We ran EAM (force field) on PtAu (space group P4/mmm) and found that its shear modulus (Hill average) is 40.95 GPa, its Young's modulus (Hill average) is 114.9 GPa, its energy of mixing from Pt and Au in the Fm-3m structure is 47.12 meV/atom, its Poisson's ratio (Hill average) is 0.403, its longitudinal speed of sound in a polycrystal is 3.634 km/s and its transverse speed of sound in a polycrystal is 1.465 km/s.

We ran PET-MAD-S 1.6 (machine-learned potential) on Hf3ZrNbC3N2 (space group Imm2) and found that its shear modulus (Hill average) is 160.4 GPa, its Young's modulus (Hill average) is 389.5 GPa, its highest zone-centre vibration of the computed cell is 616.5 cm⁻¹, its energy of mixing from Hf4NbC3N2 and Zr4NbC3N2 in the Imm2 structure is -0.388 meV/atom, its Poisson's ratio (Hill average) is 0.214 and its longitudinal speed of sound in a polycrystal is 6.390 km/s.